DFT results

compound & space group & case & theory & remark & result & lab value \\
\hline
Sc2S3 & P-3m1 & sheet, 3 layers & r2SCAN+D3(BJ) & - & calculated lowest direct band-gap energy E$_{dir}$ 2.588 eV & bulk Sc2S3 (Fddd): band gap = 2.8 eV \\
SrAgCu & I-4m2 & - & PBEsol & - & average DOS within approximately ±0.2 eV of the Fermi level 0.410 states/eV per atom; polycrystalline shear modulus in the Voigt-Reuss-Hill approximation 18.55 GPa; Hill-averaged Young's modulus 49.59 GPa; C$_{11}$ 63.67 GPa; C$_{12}$ 37.67 GPa; C$_{13}$ 43.31 GPa & - \\
Sb$_{5}$Sc$_{6}$Se & C2/m, #12 & neutral Sc-site vacancy (site 1 of 2), 36 atoms/cell & PBEsol & - & average DOS within approximately ±0.4 eV of the Fermi level 0.292 states/eV per atom & - \\
BeBr$_{3}$Cs & C2/m, #12 & substitutional Te on the Br site (5-fold site), 1 of 24 replaced & HSE06 & - & lattice parameter along the a axis 12.23 Å; b lattice parameter 9.593 Å; cell length c 6.157 Å; mean shortest interatomic distance from the doping site 2.395 Å; volume change per atom 1.559 % & - \\
Ag12CuAu & Cmmm & - & PET-OMat-S (machine-learned potential) & - & bulk modulus K 92 GPa & - \\
Cs2SnBrI3 & Immm & (100) surface, 8.6 Å film & HSE06 & - & calculated lowest direct band-gap energy E$_{dir}$ 1.883 eV & - \\
Sc$_{6}$Se$_{5}$Si & - & (010) film, approximately 12 Å thick, {110} in cubic notation & PBEsol & - & lattice parameter along the a axis 6.609 Å; b lattice parameter 6.626 Å; ⟨d$_{NN}$⟩ 2.618 Å; vertical height h between the lowest and highest atoms 9.814 Å & - \\
MgZr4Cu & P4/mmm & Al substituting for Mg, 1 in 4 & r2SCAN+SOC & - & substitutional energy -0.7 eV & - \\
Hf5In2 & C2/m & (100) surface, 6.3 Å film & HSE06 & - & average DOS within approximately ±0.2 eV of the Fermi level 0.659 states/eV per atom & - \\
Ca4H3F5 & P-43m & - & r2SCAN+rVV10 & doubtful: it includes the strain energy of another functional's geometry & mixing enthalpy with respect to Fm$\bar{3}$m CaF$_{2}$ and Fm$\bar{3}$m CaH$_{2}$ 7.510 meV/atom & - \\
AsP$_{5}$ & Cm, #8 & sheet, N = 2 layers & rev-vdW-DF2 & - & harmonic mean of the directional hole effective masses 0.291 m_0 & - \\
Bi$_{2}$O$_{9}$Si$_{3}$ & P6$_{3}$/m, #176 & substitutional Zn on the Bi site, 1 of 4 replaced & MACE-MPA-0+D3(BJ) (machine-learned potential) & - & substitutional energy 2.5 eV & - \\